Computed values

crystal	system	theory	remark	result
In-Ga-Zn oxide (amorphous, 10:1:1 metal atomic ratio)	O atom (bonded to 4 In at 2.17 to 2.30 Å), defect-free quenched configuration #4	r2SCAN with semicore states	such values missed their lab check; a learned potential made the glass	quadrupole coupling C_Q of ¹⁷O 2.24 MHz
rhodium deposition via RhH(CO)4(g) + 2 O2(g) → Rh(s) + 4 CO2(g) + 1/2 H2(g)	-	rev-vdW-DF2	this method missed its lab check, putting depositions too far uphill	electronic reaction energy -10.49 eV; reaction free energy with each gas at 1 bar (200 °C) -10.83 eV; reaction free energy with each gas at 1 bar (300 °C) -10.92 eV; reaction free energy with each gas at 1 bar (400 °C) -11.01 eV
Mo(NH3)Cl5*-to-Mo(HCl)(NH2)Cl4* conversion on Mo/N-terminated beta-Mo2N(001)	-	rev-vdW-DF2	this method missed its lab check; only an estimate, as no saddle converged; the top lies below the separated reactants or products	activation barrier from the adsorbed reactant 1.06 eV
amorphous Ga-Zn-O with Ga:Zn = 1:2	O atom (bonded to 2 Ga and 1 Zn; 3.53 Å from the defect) at interstitial H (charge +1; as a hydroxyl; nearest metals Ga at 2.4 Å, Zn at 2.5 Å, Zn at 2.6 Å, Ga at 2.8 Å and Zn at 3.1 Å)	r²SCAN	not checked against measurements; a learned potential made the glass; without the cell's charged background, about 0.2 eV higher per unit of positive charge; with the core hole its sign may differ	initial-state O 1s binding-energy shift (relative to its element's mean in the defect-free film) 0.40 eV; initial-state O 1s binding-energy shift (relative to the same atom without the defect) 0.02 eV